O6SnTiZn2 in #146, on the lattice of Zn2HfSnO6 / PBEsol+DMFT / calculated band gap 3.98 eV
In8PbSn in #12, -2.4% biaxial strain in the (010) plane, other dimensions held / HSE12s / calculated band gap 0.00 eV
spinel MgO4Ti2, +2% biaxial strain in the (110) plane / PBEsol+DMFT / calculated band gap 0.00 eV
β-Sn, -1.2% biaxial strain in the (100) plane / HSEsol / calculated band gap 0.00 eV [experiment: unstrained Sn (I41/amd): band gap = 0 eV (a metal, no gap)]